Calculated properties

Within r²SCAN, ruthenium metal (Fm-3m) (stretched equally in all directions within (110), thickness unconstrained) is found to have a biaxial modulus (at small strain) of 707 GPa.